DFT results

hydroxyl-terminated α-Al2O3(0001) (15.3 μ-OH/nm²), band of the antisymmetric C-H stretch of CH3 bonded to Al (4 modes per cell) at the reacting site after the step O-SiMe3* + AlMe3 → O-AlMe2* + SiMe4 (earlier: SiMe3(NMe2) binds at O-H and loses NMe2 as HNMe2), supercell cross-section 1.4 nm² by r2SCAN+rVV10 (remark: the product may have lower forms) => mean bond length ⟨r⟩ of the stretching bonds 1.098 Å, Cartesian IFC between the bonded atoms in the bond direction 29.3 eV/Å²
o-phase Hf0.5Zr0.5O2(100) on an amorphous SiO2 layer, Si atom (bonded to 3 O at 1.62 to 1.63 Å and 1 Si at 2.40 Å; 1.2 Å from the defect's centre; 2.9 Å into the amorphous SiO2 from the interface) at an O vacancy (charge 0; 1.9 Å into the amorphous SiO2 from the interface) in a stack by HSE06 ΔSCF (remark: atoms' shifts narrowly missed their lab check; one small model of the interface; the alloy is an ordered stand-in; the frozen core made Si's shifts 12% too large in test molecules) => change in the same atom's Si 2p binding energy on introducing the defect -0.48 eV
amorphous In-Ga-Zn oxide (In:Ga:Zn = 2:1:1), O atom (neighbours Zn at 1.99 Å (which has 4 O), Zn at 2.04 Å (4 O), In at 2.11 Å (4 O), In at 2.23 Å (6 O)), defect-free, quenched sample 8 by DFT-r2SCAN (remark: not checked against measurements; a learned potential made the glass) => initial-state O 1s core-level binding energy shift relative to the O average in the defect-free film 0.74 eV
fourth transition state in the aqueous cleavage of the Si-O bond of Si(NH2)2(OH)-OSiH3 (a cluster model of silicon oxynitride) by water (helped by NH3), 3 further explicit waters, etchant at 1 mol/L, associative path; at this point: 2 H transfers by B3LYP-D4/C-PCM => length of the Si–O bond to the leaving group 1.659 Å, magnitude of the imaginary wavenumber 1006 cm⁻¹
α-cristobalite SiO2(101) surface with 4.9 single silanol groups/nm², reaction O-Si(OEt)3* + O → O-Si(OEt)2(OCHMe)* + OH (hydrogen abstraction by a radical; following O-H* + Si(OEt)4 → O-Si(OEt)3* + EtOH; the grafted Si is bonded to one O of the surface), slab area 1.63 nm² per cell by r2SCAN+rVV10 => energy of the slab's highest occupied state with respect to vacuum prior to reaction -7.14 eV, pre-reaction slab LUMO (vs. vacuum) -1.09 eV, highest occupied orbital energy E_HOMO of the reacted slab (vacuum level at zero, any gaseous product desorbed) -4.46 eV, slab ε_LUMO referenced to the vacuum level (after the step, any evolved gas removed) -1.33 eV
Aurivillius-phase SrBi2Ta2O9 (space group Cmc21), interstitial Pd by DD-RSH-CAM (remark: a lower state may be missing; this method missed its lab check on levels) => 0–0 transition energy for hole capture starting from charge state +1 2.64 eV, reorganization energy for hole capture by the q = +1 defect 1.65 eV, mean phonon energy ħω for hole capture at q = +1 49 meV, lower bound on the Huang–Rhys factor S for hole capture in charge state +1 34.0, classical hole capture barrier from the configuration coordinate diagram (initial charge +1) 0.15 eV, emission peak energy for radiative hole capture in charge state +1 0.99 eV
HF-mediated In–As bond scission in the InAs model cluster In(OH)2(H2O)-AsH2 in water, extra explicit waters: 4, etchant: 1 M, path: new group binds to the metal first by LC-ωPBE-D3(BJ)/SMD//B3LYP-D4 (remark: this method missed its lab check; includes the metal's uptake of water; the metal may hold too few waters) => Gibbs energy change ΔG for forming the prereaction complex from the separated reactants at 25 °C -22.4 kJ mol⁻¹, G_rel of the 1st intermediate (intact bond, new metal-bound group other than H2O, T = 25 °C, referenced to separated reactants) 4.4 kJ mol⁻¹, free energy of the second transition state (3 hydrogen transfers) with respect to the isolated reactants at 25 °C 49.7 kJ mol⁻¹, second-intermediate free energy referenced to the free reactants (bond not yet broken, entering group other than water bonded to the metal, 25 °C) -1.1 kJ mol⁻¹, G(TS3, In-As breaking) − ΣG(isolated reactants) at 25 °C 12.1 kJ mol⁻¹, ΔG of the product complex vs. separated reactants (25 °C) 4.3 kJ mol⁻¹
glassy Ga2O3, O atom (bonded to 3 Ga; 3.31 Å from the defect) at an O vacancy holding one H (charge +1; as H on metal; the missing O was bonded to 3 Ga; nearest metals Ga at 1.7 Å, Ga at 2.1 Å, Ga at 2.3 Å, Ga at 3.3 Å and Ga at 3.3 Å) by HSE06 on r2SCAN geometries (remark: such values missed their lab check; a learned potential made the glass) => ¹⁷O quadrupolar coupling constant C_Q 5.90 MHz